According to r2SCAN+rVV10, the reaction WF6 → WF5* + F* (dissociative adsorption) on adsorbate-free TiN(100) (cell cross-section 1.16 nm² parallel to the surface) (remark: its electronic state is in doubt) has a Bader charge of the reacting Ti atom at the transition state of 1.90 e, a Bader charge of the reacting N atom at the transition state of -1.76 e, a Bader charge of the reacting W atom at the transition state of 2.53 e and a Bader charge of the reacting F atom at the transition state of -0.73 e.